[HISS] Nb_Hf near the a-HfO2/a-SiO2 interface, distance to interface 2 = 0.2 Å, in a-HfO2, O coordination number 7 (remark: one site in one model; shallow levels aren't counted; includes a wider rearrangement of the stack): lowest-formation-energy charge state with the Fermi level at the valence band edge of amorphous HfO2 = 1 e, stable charge state at the CBM of amorphous HfO2 = -4 e